Calculated properties

According to r2SCAN+rVV10, a Ti atom (in C9H21O3Ti; bonded to 3 O, and to O of the surface) of the adsorbed product of the step O-SiMe3* + Ti(OiPr)4 → O-Ti(OiPr)3* + SiMe3(OiPr) (earlier: SiMe3(NMe2) binds at O-H and loses NMe2 as HNMe2) on α-cristobalite SiO2(101) slab with single (Q3) silanols at a coverage of 4.9 nm⁻² (coverage 0.61 per nm²) (remark: the product may have lower forms) has a minimum Ti–O bond length of 1.78 Å, a max. Ti-O bond distance of 1.83 Å, an adsorbate–surface Ti–O bond length of 1.82 Å and a z − z(top heavy atom of the adsorbate-free surface) of 1.4 Å.